Ba2SrMg2Bi4 (C2/m) by DFT-r2SCAN -> formation energy -0.9 eV/atom
BaMnSn (P4/nmm) by DFT-r2SCAN (remark: doubtful: it includes the strain energy of another functional's geometry) -> formation energy -0.5 eV/atom